Simulation summary

[rev-vdW-DF2] amorphous SiO2 with 4.1 OH/nm², band of the Si-O stretch of OH bonded to Si (mixed with the motion of the slab's own bonds; the lower in wavenumber of 2 such; 4 modes per cell) at the reacting site before the step O-H* + O-Ru(C5H5)* → (O)2Ru* + CpH (earlier: RuCp2 binds at O-H and loses Cp as CpH), 1.5 nm² cell (remark: such values missed their lab check in r2SCAN+rVV10; one small patch, and a learned potential made the glass): intensity-weighted average harmonic wavenumber = 899 cm⁻¹
[rev-vdW-DF2] a single Fe adatom on monolayer 1T-PtSe2 (remark: the same calculation in r2SCAN+rVV10 missed its lab check on metal adatoms): adsorption energy relative to the free atom (negative = bound) = -2.336 eV
[RPBE//rev-vdW-DF2] OOH on Mo(110) with 10.7 preadsorbed O atoms per nm², 1.12 nm² cell (remark: the same calculation in rev-vdW-DF2 missed its lab check on clean surfaces; a bond is so stretched that an adsorbate may be little more than its pieces; a pose with a barely broken bond is lower; includes a transfer of charge that depends on the cell, and is probably overstated; an adsorbed state may be short-lived; the layer has a lower arrangement that the search missed): formation energy with H2O(g) and H2(g) as reference states = 2.65 eV
[r2SCAN+rVV10] a free-standing (111) film of 10 cation layers cut from polar orthorhombic (Pca21) Hf0.5Zr0.5O2, polar axis c, Hf and Zr in alternate planes, with 1 × (OH⁻ added on the positive face and H⁺ added on the negative face) per 45 Å² cell (remark: not checked against measurements): effective co-ordination number of cation layer 7, counting inwards from the face with positive bound polarisation charge = 6.8, effective co-ordination number of cation layer 8, counting inwards from the face with positive bound polarisation charge = 6.8, effective co-ordination number of cation layer 9, counting inwards from the face with positive bound polarisation charge = 6.8, effective co-ordination number of cation layer 10, counting inwards from the face with positive bound polarisation charge = 5.9
[ωB97M-V/SMD//B3LYP-D4] aqueous H2O2/NH3 oxidation of the corner SiF-Si bond on an H-terminated Si10 cage representing Si(111), 3 further explicit waters, etchant at 1 mol/L, its parts already together, multistep oxidation (remark: this method missed its lab check): ΔG‡ component at 25 °C from the electronic energy in vacuum = -8.9 kJ/mol, continuum solvation component of the Gibbs free energy barrier at 25 °C = 0.5 kJ/mol, zero-point vibrational energy (ZPVE) contribution to the Gibbs energy of activation at 25 °C = -4.8 kJ/mol, ΔH_therm contribution to ΔG‡(25 °C) = 2.7 kJ/mol, ΔG‡ − ΔH‡ at 25 °C (entropic term, −TΔS‡) = 51.3 kJ/mol
[optB88-vdW//rev-vdW-DF2] acac adlayer on mixed Al/Ru-terminated RuAl(110), 1.01 nm² cell, acac: acetylacetonate (remark: not checked against measurements; the surface itself rearranges): coverage-dependent average formation energy per adsorbate, θ = 4.9 nm⁻², relative to CH4, H2O and H2 in the gas phase = 4.56 eV
[r²SCAN] am-In2O3, In atom (with a share of the trapped electrons; neighbours O at 2.06, 2.14, 2.15, 2.24 and 2.28 Å; nearest metal In at 3.04 Å; 2.02 Å from the defect) at an O vacancy (charge 0; the missing O was bonded to 4 In; nearest metals In at 1.9 Å, In at 2.0 Å, In at 2.4 Å, In at 2.5 Å and In at 3.6 Å) (remark: a learned potential made the glass; it may ionize in a larger cell): defect-induced increase in the s-electron population of the atom's sphere = 0.04
[r²SCAN] Ta5N6 in P63/mcm, In on Ta's site, the lowest of the inequivalent sites: QTAIM atomic charge q(In) = 1.80 e, local magnetic moment on In = 0 Bohr magnetons, relaxation volume = 4.1 Å^3, nearest In–N separation = 2.19 angstrom